We ran CCSD(T)//ωB97X-D3(BJ) on the bimolecular gas-phase exchange ReF6 + SiH2Cl2 → ReHF5 + SiHCl2F (remark: not checked against measurements; strong spin-orbit coupling is left out) and found that its reaction enthalpy at 298 K is -71.8 kJ/mol.
We ran ωB97M-V//ωB97X-D3(BJ) on CpNiNO + HI → NiI(NO) + CpH (gas phase) (remark: this method missed its lab check on transition metals' reaction enthalpies; spin-contaminated) and found that its reaction enthalpy at 298 K is 22.0 kJ/mol, its Gibbs energy of reaction at 100 °C and 1 bar is 9.0 kJ/mol, its Gibbs energy of reaction at 200 °C and 1 bar is 5.8 kJ/mol, its Gibbs energy of reaction at 300 °C and 1 bar is 2.7 kJ/mol and its Gibbs energy of reaction at 400 °C and 1 bar is -0.2 kJ/mol.
When the gas-phase oxidative addition Rh(Me-amd)(CO)2 + HI → RhH(Me-amd)I(CO)2 (Me-amd: N,N'-dimethylacetamidinate) is calculated with ωB97M-V//ωB97X-D3(BJ) (remark: this method missed its lab check on transition metals' reaction enthalpies; the path may end in a higher isomer of the product), the reaction enthalpy at 298 K is -61.9 kJ/mol, the Gibbs energy of reaction at 100 °C and 1 bar is -1.2 kJ/mol, the Gibbs energy of reaction at 200 °C and 1 bar is 15.3 kJ/mol, the Gibbs energy of reaction at 300 °C and 1 bar is 31.7 kJ/mol and the Gibbs energy of reaction at 400 °C and 1 bar is 48.0 kJ/mol.
We ran r2SCAN-D4//ωB97X-D3(BJ) on the gas-phase abstraction Cu(hfac)(vtms) + CH3 → Cu(Si(CH2)(CH3)2(CHCH2))(hfac) + CH4 (hfac: hexafluoroacetylacetonate, vtms: vinyltrimethylsilane, SiC5H12) (remark: the same calculation in ωB97M-V missed its lab check on transition metals' reaction enthalpies) and found that its reaction enthalpy at 298 K is -7.3 kJ/mol.
When the addition reaction VOCl3 + HI → V(OH)Cl3I in the gas phase is calculated with ωB97M-V//ωB97X-D3(BJ) (remark: not checked against measurements), the reaction enthalpy at 298 K is 84.6 kJ/mol, the Gibbs energy of reaction at 100 °C and 1 bar is 137.6 kJ/mol, the Gibbs energy of reaction at 200 °C and 1 bar is 152.0 kJ/mol, the Gibbs energy of reaction at 300 °C and 1 bar is 166.3 kJ/mol and the Gibbs energy of reaction at 400 °C and 1 bar is 180.6 kJ/mol.
We ran PW6B95-D3(BJ)//ωB97X-D3(BJ) on the gas-phase silylation Ir(hfac)(CO)2 + SiH4 → Ir(SiH3)(CO)2 + Hhfac (Hhfac: hexafluoroacetylacetone (enol), hfac: hexafluoroacetylacetonate) (remark: not checked against measurements) and found that its reaction enthalpy at 298 K is 128.7 kJ/mol.
We ran CCSD(T)//ωB97X-D3(BJ) on the gas-phase insertion Al(CH3CH(CH3)O)(CH3)2 + SiHCl → Al(CH3CH(CH3)O)(SiHClCH3)(CH3) and found that its reaction enthalpy at 298 K is -188.3 kJ/mol.
We ran r2SCAN-D4//ωB97X-D3(BJ) on the gas-phase abstraction TaH3Cp2 + F → TaH2Cp2 + HF (remark: the same calculation in ωB97M-V missed its lab check on transition metals' reaction enthalpies; strong spin-orbit coupling is left out) and found that its reaction enthalpy at 298 K is -295.2 kJ/mol.
When the gas-phase ligand exchange Sc(Me-amd)Cp2 + BH3 → ScHCp2 + BH2N(C(CH3)(NCH3))(CH3) (Me-amd: N,N'-dimethylacetamidinate) is calculated with PBE0-D3(BJ)//ωB97X-D3(BJ) (remark: not checked against measurements), the reaction enthalpy at 298 K is 40.7 kJ/mol.
When the bimolecular gas-phase exchange PtF6 + Al(CH3)2Cl → PtClF5 + Al(CH3)2F is calculated with CCSD(T)//ωB97X-D3(BJ) (remark: not checked against measurements; strong spin-orbit coupling is left out), the reaction enthalpy at 298 K is -106.7 kJ/mol.
When the gas-phase ligand exchange MoOF4 + TiCl4 → MoOClF3 + TiCl3F is calculated with CCSD(T)//ωB97X-D3(BJ) (remark: not checked against measurements), the reaction enthalpy at 298 K is -0.6 kJ/mol.
We ran PBE0-D3(BJ)//ωB97X-D3(BJ) on the protolytic elimination of HCl from WOCl4 + CH3CH2OH to form WO(CH3CH2O)Cl3 in the gas phase (remark: the same calculation in ωB97M-V missed its lab check on transition metals' reaction enthalpies) and found that its reaction enthalpy at 298 K is -32.5 kJ/mol.
We ran ωB97M-V//ωB97X-D3(BJ) on the gas-phase protolysis Ni(EtCp)2 + HCOOH → Ni(EtCp)(HCOO) + EtCpH (EtCpH: 1-ethylcyclopentadiene) (remark: this method missed its lab check on transition metals' reaction enthalpies) and found that its reaction enthalpy at 298 K is 28.3 kJ/mol, its Gibbs energy of reaction at 100 °C and 1 bar is 18.2 kJ/mol, its Gibbs energy of reaction at 200 °C and 1 bar is 15.5 kJ/mol, its Gibbs energy of reaction at 300 °C and 1 bar is 13.0 kJ/mol and its Gibbs energy of reaction at 400 °C and 1 bar is 10.5 kJ/mol.
We ran CCSD(T)//ωB97X-D3(BJ) on the protolytic elimination of HCl from SiCl(NH2)3 + NH3 to form Si(NH2)4 in the gas phase and found that its reaction enthalpy at 298 K is 38.1 kJ/mol.
We ran PBE0-D3(BJ)//ωB97X-D3(BJ) on the gas-phase protolysis MoHCp(CO)3 + HCl → MoHCl(CO)3 + CpH (remark: the same calculation in ωB97M-V missed its lab check on transition metals' reaction enthalpies) and found that its reaction enthalpy at 298 K is 129.8 kJ/mol.
We ran ωB97M-V//ωB97X-D3(BJ) on the protolytic elimination of HCl from RhCl2I + HI to form RhClI2 in the gas phase (remark: this method missed its lab check on transition metals' reaction enthalpies; a ground state's spin is unsure) and found that its reaction enthalpy at 298 K is -48.5 kJ/mol, its Gibbs energy of reaction at 100 °C and 1 bar is -44.1 kJ/mol, its Gibbs energy of reaction at 200 °C and 1 bar is -42.7 kJ/mol, its Gibbs energy of reaction at 300 °C and 1 bar is -41.3 kJ/mol and its Gibbs energy of reaction at 400 °C and 1 bar is -39.9 kJ/mol.
When the gas-phase reaction CF2C(OH)CHC(CF3)OH → CF2CCHC(CF3)O + H2O is calculated with optB88-vdW//PBE0-D3(BJ) (remark: not checked against measurements), the reaction enthalpy at 298 K is 112.1 kJ/mol.
When the oxidative addition reaction Pt(CH3)2 + HF → PtH(CH3)2F in the gas phase is calculated with CCSD(T)//ωB97X-D3(BJ) (remark: the same calculation in ωB97M-V missed its lab check on transition metals' reaction enthalpies), the reaction enthalpy at 298 K is -22.8 kJ/mol.
We ran ωB97M-V//ωB97X-D3(BJ) on the gas-phase reaction Si(CH3)3(N(CH3)2) + GeH4 → SiH(CH3)3 + GeH3N(CH3)2 (remark: not checked against measurements) and found that its reaction enthalpy at 298 K is 60.0 kJ/mol, its Gibbs energy of reaction at 100 °C and 1 bar is 52.5 kJ/mol, its Gibbs energy of reaction at 200 °C and 1 bar is 50.0 kJ/mol, its Gibbs energy of reaction at 300 °C and 1 bar is 47.4 kJ/mol and its Gibbs energy of reaction at 400 °C and 1 bar is 44.7 kJ/mol.
We ran ωB97M-V//ωB97X-D3(BJ) on the bimolecular gas-phase exchange WF6 + Ga(CH3)3 → W(CH3)F5 + Ga(CH3)2F (remark: not checked against measurements) and found that its reaction enthalpy at 298 K is 40.8 kJ/mol, its Gibbs energy of reaction at 100 °C and 1 bar is 28.2 kJ/mol, its Gibbs energy of reaction at 200 °C and 1 bar is 24.9 kJ/mol, its Gibbs energy of reaction at 300 °C and 1 bar is 21.5 kJ/mol and its Gibbs energy of reaction at 400 °C and 1 bar is 18.2 kJ/mol.
When the gas-phase insertion RuCl2(CO)3 + SiCl2 → Ru(SiCl3)Cl(CO)3 is calculated with CCSD(T)//ωB97X-D3(BJ) (remark: the same calculation in ωB97M-V missed its lab check on transition metals' reaction enthalpies), the reaction enthalpy at 298 K is -295.2 kJ/mol.
When the gas-phase protolysis MnCp2 + HCOOH → Mn(HCOO)Cp + CpH is calculated with PW6B95-D3(BJ)//ωB97X-D3(BJ) (remark: the same calculation in ωB97M-V missed its lab check on transition metals' reaction enthalpies; a ground state's spin is unsure), the reaction enthalpy at 298 K is -28.4 kJ/mol.
We ran ωB97M-V//ωB97X-D3(BJ) on the protonolysis channel of the gas-phase RuCl4 + HN(CH3)2 reaction leading to Ru(N(CH3)2)Cl3 + HCl (remark: this method missed its lab check on transition metals' reaction enthalpies; a ground state's spin is unsure) and found that its reaction enthalpy at 298 K is -45.3 kJ/mol, its Gibbs energy of reaction at 100 °C and 1 bar is -40.8 kJ/mol, its Gibbs energy of reaction at 200 °C and 1 bar is -39.9 kJ/mol, its Gibbs energy of reaction at 300 °C and 1 bar is -39.2 kJ/mol and its Gibbs energy of reaction at 400 °C and 1 bar is -38.6 kJ/mol.
We ran PW6B95-D3(BJ)//ωB97X-D3(BJ) on the gas-phase silylation MoO2F2 + Si2Cl6 → MoO2(SiCl3)F + SiCl3F (remark: not checked against measurements; a species has a lower, rearranged form) and found that its reaction enthalpy at 298 K is -26.2 kJ/mol.